DFT results

- YSc₂Zr₂N₅ (space group R3̄m), spin-orbit: if heavy: linear response in r2SCAN electron-phonon coupling parameter λel-ph 0.42